Within harmonic transition-state theory on r2SCAN+rVV10//rev-vdW-DF2, C2H2* → CHC* + H*, Al/Cu-terminated θ-CuAl2(101) (remark: the same calculation in rev-vdW-DF2 missed its lab check on barriers) is found to have a log10 of the forward rate constant in s⁻¹ (200 °C) of -4.5, a log10 of the forward rate constant in s⁻¹ (300 °C) of -1.3, a log10 of the forward rate constant in s⁻¹ (400 °C) of 0.9, a log10 of the backward rate constant in s⁻¹ (300 °C, per site at unit coverages) of 2.3 and a log10 of the reaction probability per collision from the gas (300 °C) of 0.0.